Calculated properties

Calculations on a 2D sheet of α-V₂O₅ (1L nanosheet) with HSE06 yield a VBM depth below vacuum of 9.8 eV.
With PBEsol, we obtain for the Vac_Ge⁰ defect in GeSi₃O₈ (P2/m) (supercell of 48 atoms) an average outward relaxation of the first-neighbor shell around the defect of 0.045 Å and a maximum atomic displacement in the host lattice of 0.155 Å.
With PBE, we obtain for the Vac_Pt⁰ defect in CuAu-type PtNi (supercell of 32 atoms) a density of electronic states g(E) within roughly 0.4 eV on either side of the Fermi level of 1.467 states/eV per atom, an electron spin polarization in an energy window around EF of -44.62 %, a net spin magnetic moment per cell of 17.39 μ_B and a largest atomic spin magnetic moment of 0.821 μ_B.
With r²SCAN, we obtain for the (11-20) surface of ZrTiN2 (P-6m2) (6.1 Å film) a surface energy of 2.5 J m⁻².
With r²SCAN, we obtain for Mg substituting for Na in NaAlSi (P4/nmm) (25% Mg) a density of electronic states g(E) within roughly 0.4 eV on either side of the Fermi level of 0.199 states/eV per atom.
Calculations on the Pb_Al defect (12-fold site) in Al₂CuIr (Cmme) (1-in-16 replacement) with PBE+rVV10L yield a density of electronic states g(E) within roughly 0.4 eV on either side of the Fermi level of 0.150 states/eV per atom.
With PBE, we obtain for the In_Al⁰ defect in InAlN₂ (R-3m) (28-atom simulation cell, with respect to the elemental phases) (remark: doubtful: it includes the strain energy of another functional's geometry) an E_form of 3.7 eV.
Calculations on a (001)-oriented surface of NaCl-type SnSb (15.2 Å thick film) with SevenNet-l3i5 (machine-learned potential) yield a surface energy of 0.2 J m⁻².
With PBEsol, we obtain for a (10-10)-oriented surface of hcp Pt (12.0 Å thick film) a density of electronic states g(E) within roughly 0.4 eV on either side of the Fermi level of 1.269 states/eV per atom.
With r²SCAN, we obtain for the Bi_Hf defect (5-fold site) in Hf₄N₃ (I4/mmm) (25% Bi substitution) a density of electronic states g(E) within roughly 0.4 eV on either side of the Fermi level of 0.381 states/eV per atom.
Calculations on NiRbKO₂ (Cmcm) with r²SCAN yield a largest atomic spin magnetic moment of 1.280 μ_B.
With PBE+D3(BJ), we obtain for a (11-20)-oriented surface of ZnMgSSe (R3m) (4.0 Å thick film) (remark: doubtful: it includes the strain energy of another functional's geometry) a surface energy of 0.6 J m⁻².